A nickel substitutional on copper in trigonal Mg₃Y₃Cu₂Zn (No. 157) (1 of 6 replaced) was studied in PBEsol, where its energy of substitution equals -0.30 eV.
La substituting for Ba (14-fold site) in Ba5Ag3 (P63/mcm) (1 in 20) was studied in r²SCAN, where its energy of substitution equals 0.17 eV.
A selenium substitutional on boron in tetragonal W₂FeB₂ (No. 127) (1 of 12 replaced) was studied in PET-OMat-S (machine-learned potential), where its energy of substitution equals 4.67 eV.
Within PBEsol, an arsenic substitutional on phosphorus (site 3 of 3) in monoclinic SrPt₄P₆ (No. 15) (1 of 24 replaced) is found to have an energy of substitution of 0.47 eV.
Within r²SCAN, a cobalt substitutional on copper in tetragonal PdCu₂In (No. 123) (1 of 16 replaced) is found to have an energy of substitution of 0.48 eV.
Within r2SCAN+rVV10, a manganese substitutional on magnesium in tetragonal Ca₃Mg₂Ag (No. 123) (1 of 8 replaced) is found to have an energy of substitution of 0.76 eV.
P substituting for B in BaIrRhB2 (I-4m2) (1 in 10) was studied in r2SCAN+SOC (remark: doubtful: it includes the strain energy of another functional's geometry), where its energy of substitution equals -1.17 eV.
A molybdenum substitutional on tantalum (site 2 of 3) in rhombohedral TiTa₅C₃ (No. 146) (1 of 20 replaced) was studied in LDA (remark: doubtful: it includes the strain energy of another functional's geometry), where its energy of substitution equals 0.51 eV.
Within MACE-MPA-0 (machine-learned potential), a chlorine substitutional on sulfur in rhombohedral La₈P₃NS₃ (No. 166) (1 of 6 replaced) is found to have an energy of substitution of 0.62 eV.
Within r²SCAN, an arsenic substitutional on sulfur (site 4 of 7) in monoclinic In₈SeS₇ (No. 6) (1 of 14 replaced) is found to have an energy of substitution of 2.06 eV.
Within SevenNet-0 (machine-learned potential), a lithium substitutional on copper in tetragonal Ni₂CuZn₅ (No. 139) (1 of 4 replaced) is found to have an energy of substitution of -0.25 eV.
Within optB88-vdW, a lithium substitutional on silicon (site 2 of 2) in kyanite (Al₂SiO₅) (No. 2) (1 of 8 replaced) (remark: doubtful: it includes the strain energy of another functional's geometry) is found to have an energy of substitution of 9.08 eV.
Within BEEF-vdW, an yttrium substitutional on zirconium (site 3 of 3) in tetragonal Zr₅Ru (No. 123) (1 of 20 replaced) is found to have an energy of substitution of 0.49 eV.
Within HSE06, Ti substituting for Hf in Hf2Ge (I4/mcm) (1 in 16) is found to have an energy of substitution of 0.36 eV.
A copper substitutional on germanium in phenacite-type Ge₃N₄ (1 of 18 replaced) was studied in r²SCAN, where its energy of substitution equals 4.84 eV.
Within LDA, Mg substituting for Sn in Ag6SnSb (P4/mmm) (1 in 4) (remark: doubtful: it includes the strain energy of another functional's geometry) is found to have an energy of substitution of -0.65 eV.
A zirconium substitutional on yttrium (6-fold site) in orthorhombic Y₃RuO₇ (No. 20) (1 of 12 replaced) was studied in r2SCAN+D3(BJ)-ATM (remark: not the ground state; doubtful: it includes the strain energy of another functional's geometry), where its energy of substitution equals -0.11 eV.
An indium substitutional on copper in chalcopyrite CuGaTe₂ (1 of 8 replaced) was studied in HSE06 (remark: doubtful: it includes the strain energy of another functional's geometry), where its energy of substitution equals 2.25 eV.
A potassium substitutional on strontium in rhombohedral SrSi₂ (No. 166) (1 of 8 replaced) was studied in r²SCAN (remark: doubtful: it includes the strain energy of another functional's geometry), where its energy of substitution equals 1.37 eV.
A silver substitutional on gold in tetragonal Au₂Cu₃ (No. 83) (1 of 12 replaced) was studied in HSE06, where its energy of substitution equals 0.31 eV.
A lead substitutional on indium in rock salt InAs (No. 225) (1 of 16 replaced) was studied in HSE06 (remark: doubtful), where its energy of substitution equals 0.12 eV.
Within r²SCAN, a tellurium substitutional on phosphorus (site 3 of 4) in trigonal In₂PAs (No. 156) (1 of 12 replaced) (remark: doubtful) is found to have an energy of substitution of 0.75 eV.
Sb substituting for Si (next to 8 Mo and 2 P) in Mo10Si5P (I422) (1 in 15) was studied in HSE06, where its energy of substitution equals 3.56 eV.
A silver substitutional (14-fold site) in hexagonal Ti (No. 191) (1 of 36 replaced) was studied in PBEsol, where its energy of substitution equals 0.44 eV.